Computed values

W3Mn (Cmmm, no. 65); r²SCAN+rVV10; calculated electronic band gap 0.0 eV
Cu3In2RhO6 (C2/m, no. 12); LDA; direction-averaged hole mass m_h (harmonic mean) 1.097 mₑ; formation energy referenced to the R-3m phases of CuRhO2 and CuInO2 -8.181 meV per atom
Hf2ZnN (P63/mmc), at 1.5 GPa; HSE06 (remark: without LO-TO splitting); ω_max(Γ) 564 cm⁻¹
TiSnS2Se2 (Imm2, no. 44), with the lattice vectors of ZrSnS2Se2; r2SCAN; average nearest-neighbor distance ⟨d_NN⟩ 2.502 Å; average nearest-neighbor distance at the 6-coordinate Ti site 2.556 Å